Simulation summary

HSEsol predicts that an intermetallic La₂IrPd(110) slab in P4/mmm (t_film = 10.1 Å) has a theoretical band gap Eg of 0.00 eV. hybrid DFT (HSE06) gives intermetallic CaMgPt₂Al in I-4m2 a mean density of states in a window of roughly ±0.2 eV centred on EF of 0.338 states/eV per atom. SevenNet-0 (machine-learned potential) predicts that Ti2NbWCo2 in I4/mmm has an enthalpy of formation of -0.27 eV atom⁻¹. DFT (LDA) gives the point defect Cd_Mg in intermetallic MgRhPdZn in F-43m (1 out of 8) a substitution energy E_sub of 0.93 eV.